DFT results

Task: estimate the derived from a search for surface states (r2SCAN+rVV10) result for SrS₂ (I4/mcm) (remark: may differ on a face or cut of like energy).
Answer: semilocal Eg(surface)/Eg(bulk) 100 %

Task: estimate the derived from a search for surface states (r2SCAN) result for AlGaO₃ (Pna2₁) (remark: may differ on a face or cut of like energy; a learned potential puts a cut that couldn't be used 0.25 J/m² lower).
Answer: semilocal Eg(surface)/Eg(bulk) 73 %

Task: estimate the derived from a search for surface states (r2SCAN) result for MgTe (F-43m).
Answer: semilocal Eg(surface)/Eg(bulk) 100 %

Q: What does derived from a search for surface states (r2SCAN) give for SnAg₂BaS₄ (I222) (remark: may differ on a face or cut of like energy)?
A: The semilocal Eg(surface)/Eg(bulk) is 100 %.

Task: estimate the derived from a search for surface states (r2SCAN) result for LiNbO3-type SnZnO₃ (R3c).
Answer: semilocal Eg(surface)/Eg(bulk) 71 %

Task: estimate the derived from a search for surface states (r2SCAN) result for ZnAlAsSe (Pmn21).
Answer: semilocal Eg(surface)/Eg(bulk) 99 %

Task: estimate the derived from a search for surface states (r2SCAN+rVV10) result for AgMg2InS4 (Pmn21).
Answer: semilocal Eg(surface)/Eg(bulk) 95 %

Q: What does derived from a search for surface states (r2SCAN) give for Sn₃Ca₂O₈ (C2/m)?
A: The semilocal Eg(surface)/Eg(bulk) is 98 %.

Q: What does derived from a search for surface states (r2SCAN) give for mullite-type Ga₄Bi₂O₉ (remark: may differ on a face or cut of like energy; the crystal distorts in a learned potential)?
A: The semilocal Eg(surface)/Eg(bulk) is 90 %.

Q: What does derived from a search for surface states (r2SCAN+rVV10) give for wurtzite CdTe (remark: may differ on a face or cut of like energy)?
A: The semilocal Eg(surface)/Eg(bulk) is 99 %.

Q: What does derived from a search for surface states (r2SCAN) give for Zn₂Ge₂AsP₃ (C2)?
A: The semilocal Eg(surface)/Eg(bulk) is 47 %.

Q: What does derived from a search for surface states (r2SCAN) give for chalcopyrite SnMgP₂ (remark: may differ on a face or cut of like energy)?
A: The semilocal Eg(surface)/Eg(bulk) is 75 %.

Q: What does derived from a search for surface states (r2SCAN) give for CrLa₂O₆ (C2/c) (remark: may differ on a face or cut of like energy)?
A: The semilocal Eg(surface)/Eg(bulk) is 81 %.

Task: estimate the derived from a search for surface states (r2SCAN+rVV10) result for ordered Cd₀.₇₅Zn₀.₂₅Se (P-43m).
Answer: semilocal Eg(surface)/Eg(bulk) 96 %

Task: estimate the derived from a search for surface states (r2SCAN+rVV10) result for SnCu₂BaS₄ (P3₁21) (remark: may differ on a face or cut of like energy).
Answer: semilocal Eg(surface)/Eg(bulk) 99 %

Task: estimate the derived from a search for surface states (r2SCAN) result for ScCuBaS₃ (Cmcm).
Answer: semilocal Eg(surface)/Eg(bulk) 100 %